DFT results

transition-state theory on r²SCAN+rVV10 gives H2 adsorbed on a full inhibitor layer of pivalic acid (bound by tBuCOOH + OH* → C5H9O2* + H2O; 0.7 per nm²) on methyl-terminated amorphous SiO2 with residual OH (2.8 Si-CH3 and 1.4 OH per nm²), a model of SiOCH (1.45 nm² cell, gas at 10 Pa) (remark: this method missed its lab check on layers' densities and losses; one patch of a glass that a learned potential made; the slab may have a lower form) a log10 of the equilibrium fractional coverage by the intact molecule at 250 °C, ignoring reactions of -6.8. transition-state theory on optB88-vdW//r²SCAN+rVV10 gives RuO4 adsorbed on a full inhibitor layer of 1,3-dimethylimidazol-2-ylidene (bound by IMe → C5H7N2* + ½ H2; 3.8 per nm²), less one molecule per cell, on bare Ru(0001) surface (1.57 nm² cell, gas at 10 Pa) (remark: not checked against measurements; with estimated vibrations) a log10 of the equilibrium fractional coverage by the intact molecule at 250 °C, ignoring reactions of 0.0. transition-state theory on HSE06-D3(BJ)//r²SCAN+rVV10 gives trihydrido(trimethylamine)aluminium adsorbed on amorphous Si3N4 film surface with NH2 and NH site densities of 4.3 and 4.3 nm⁻², respectively (1.16 nm² cell, gas at 10 Pa) (remark: not checked against measurements; one patch of a glass that a learned potential made; the slab has a lower form) a log10 of the equilibrium fractional coverage by the intact molecule at 250 °C, ignoring reactions of -2.6. transition-state theory on optB88-vdW//r²SCAN+rVV10 predicts that (cyclopentadienyl)tris(dimethylamido)hafnium adsorbed on a full inhibitor layer of butyl(dimethylamino)dimethylsilane (bound by SiMe2(nBu)(NMe2) → SiC8H20N* + ½ H2; 1.3 per nm²), less one molecule per cell, on bare Cu(111) surface (1.48 nm² cell, gas at 10 Pa) (remark: not checked against measurements; with estimated vibrations) has a log10 of the equilibrium fractional coverage by the intact molecule at 250 °C, ignoring reactions of -2.6. transition-state theory on r²SCAN+rVV10 predicts that HfCl4 adsorbed on a full inhibitor layer of butanethiol (bound by BuSH + OH* → C4H9S* + H2O; 3.3 per nm²) on amorphous HfO2 with 6.7×10¹⁴ OH/cm² (1.19 nm² cell, gas at 10 Pa) (remark: not checked against measurements; one patch of a glass that a learned potential made; with estimated vibrations) has a log10 of the equilibrium fractional coverage by the intact molecule at 250 °C, ignoring reactions of -0.2. transition-state theory on r²SCAN+rVV10 predicts that dicarbonyl(methylcyclopentadienyl)(nitrosyl)molybdenum adsorbed on a full inhibitor layer of acetic acid (bound by AcOH + OH* → C2H3O2* + H2O; 5.4 per nm²) on amorphous Al2O3 with 7.2 OH per nm² (1.11 nm² cell, gas at 10 Pa) (remark: not checked against measurements; one patch of a glass that a learned potential made; the reference layer relaxed to a lower form; the slab has a lower form; with estimated vibrations) has a log10 of the equilibrium fractional coverage by the intact molecule at 250 °C, ignoring reactions of -8.1. transition-state theory on rev-vdW-DF2//r²SCAN+rVV10 predicts that tetrakis(dimethylamido)titanium adsorbed on a full inhibitor layer of bis(dimethylamino)dimethylsilane (bound by SiMe2(NMe2)2 + H* → SiC4H12N* + C2H7N; 2.0 per nm²) on amorphous TiO2 with 4.1×10¹⁴ OH/cm² (1.46 nm² cell, gas at 10 Pa) (remark: not checked against measurements; one patch of a glass that a learned potential made; with estimated vibrations) has a log10 of the equilibrium fractional coverage by the intact molecule at 250 °C, ignoring reactions of -8.3. transition-state theory on r²SCAN+rVV10 predicts that MoOF4 adsorbed on a full inhibitor layer of acetylacetone (enol) (bound by Hacac → C5H7O2* + ½ H2; 3.3 per nm²) on bare Mo(110) surface (1.54 nm² cell, gas at 10 Pa) (remark: not checked against measurements; each molecule is taken to wait as the bound ion; the adsorbed precursor is ionized, so this holds only at about one per cell; with estimated vibrations) has a log10 of the equilibrium fractional coverage by the intact molecule at 400 °C, ignoring reactions of -2.6. transition-state theory on HSE06-D3(BJ)//r²SCAN+rVV10 gives methylsilane adsorbed on buckled-dimer p(2×2) phase of the clean (100) face of silicon (1.18 nm² cell, gas at 10 Pa) (remark: not checked against measurements) a log10 of the equilibrium fractional coverage by the intact molecule at 250 °C, ignoring reactions of -4.9. transition-state theory on rev-vdW-DF2//r²SCAN+rVV10 predicts that GeH4 adsorbed on Ge(100)-(2×1), with one H on each dimer atom (1.28 nm² cell, gas at 10 Pa) (remark: not checked against measurements) has a log10 of the equilibrium fractional coverage by the intact molecule at 250 °C, ignoring reactions of -8.8. transition-state theory on r²SCAN+rVV10 gives HfCl4 adsorbed on bare W(110) surface (1.13 nm² cell, gas at 10 Pa) a log10 of the equilibrium fractional coverage by the intact molecule at 250 °C, ignoring reactions of 0.0. transition-state theory on rev-vdW-DF2//r²SCAN+rVV10 gives tricarbonyl(trimethylenemethane)ruthenium adsorbed on a full inhibitor layer of bis(dimethylamino)dimethylsilane (bound by SiMe2(NMe2)2 + H* → SiC4H12N* + C2H7N; 1.4 per nm²) on Cu2O(100) model of the Cu native oxide, with 5.6 bridging OH sites per nm² (1.43 nm² cell, gas at 10 Pa) (remark: not checked against measurements; with estimated vibrations) a log10 of the equilibrium fractional coverage by the intact molecule at 250 °C, ignoring reactions of -9.7. transition-state theory on optB88-vdW//r²SCAN+rVV10 gives pyrrole adsorbed on bare TiN(100) (1.16 nm² cell, gas at 10 Pa) (remark: not checked against measurements) a log10 of the equilibrium fractional coverage by the intact molecule at 250 °C, ignoring reactions of -5.2. transition-state theory on rev-vdW-DF2//r²SCAN+rVV10 predicts that ethanol adsorbed on hydroxylated m-ZrO2(-111) with 4.5 bridging OH/nm² (1.33 nm² cell, gas at 10 Pa) (remark: not checked against measurements; includes a rearrangement of the surface) has a log10 of the equilibrium fractional coverage by the intact molecule at 250 °C, ignoring reactions of -1.4. transition-state theory on rev-vdW-DF2//r²SCAN+rVV10 gives MoCl5 adsorbed on bare Rh(111) surface (0.99 nm² cell, gas at 10 Pa) (remark: this method missed its lab check on desorption; its electronic state is in doubt; r2SCAN+rVV10's magnetism here may be an artefact) a log10 of the equilibrium fractional coverage by the intact molecule at 250 °C, ignoring reactions of 0.0. transition-state theory on rev-vdW-DF2//r²SCAN+rVV10 predicts that tetrakis(tert-butoxo)hafnium adsorbed on clean C54-TiSi2(001) surface (1.57 nm² cell, gas at 10 Pa) (remark: not checked against measurements; the slab has a lower form) has a log10 of the equilibrium fractional coverage by the intact molecule at 250 °C, ignoring reactions of 0.0.